First-principles data

When B$_{6}$Sb in R$\bar{3}$m is calculated with PBEsol, the lattice parameter a is 6.439 Å, the c-axis length is 11.98 Å, the density is 4.324 g/cc, the ⟨d$_{NN}$⟩ is 1.811 Å and the mean separation ⟨d⟩ between antimony and its 3 closest neighbors is 2.164 Å. When the (101) face of Ca$_{4}$Mg in I4/m (11.1 Å thin film) is calculated with LDA (remark: doubtful: it includes the strain energy of another functional's geometry), the surface energy per unit area is 0.7 J m⁻². We ran HSE06 on the (110) surface of Ca5Zn4Ge in P4/mmm (10.1 Å film) and found that its work function Φ is 3.1 eV. We ran PBEsol on the v$_\text{Ta}^{0}$ defect in TaWMo$_{2}$C$_{4}$ in P3m1 (32 atoms per supercell) and found that its D(E) averaged from about 0.4 eV below to about 0.4 eV above E$_{F}$ is 0.240 states/eV per atom. When the (11$\bar{2}$0) face of CaGeSeO$_{6}$ in P312 (9.8 Å thin film) is calculated with LDA, the electron affinity (EA) is 5.2 eV. We ran PBEsol on Sr2Pd in Pnma and found that its D(E) averaged from about 0.4 eV below to about 0.4 eV above E$_{F}$ is 0.517 states/eV per atom. We ran PBEsol on YCuZn in P$\bar{6}$2m and found that its computed band gap E$_{g}$ is 0.0 eV. When rhombohedral Ni$_{3}$Se$_{2}$ in R32 is calculated with HSEsol, the computed band gap E$_{g}$ is 0.0 eV. When the Zr$_\text{Hf}$ defect in HfTiInAl in P4mm (substitution level 1/8) is calculated with r²SCAN+D3(BJ)-ATM, the ΔE$_{sub}$ is -0.2 eV. We ran vdW-DF-cx on the Ni$_\text{Ir}$ defect in SrCaIr$_{2}$Si$_{2}$ in P4mm (substitution level 1/8) (remark: doubtful: it includes the strain energy of another functional's geometry) and found that its ΔE$_{sub}$ is 0.8 eV. When the (001) surface of Cd4HgO5 in I4/m (4.7 Å film) is calculated with PBEsol, the computed band gap E$_{g}$ is 0.0 eV. We ran r2SCAN on Ca$_{2}$ScPd$_{4}$Ge$_{3}$ in P$\bar{4}$m2 and found that its D(E) averaged from about 0.4 eV below to about 0.4 eV above E$_{F}$ is 0.535 states/eV per atom.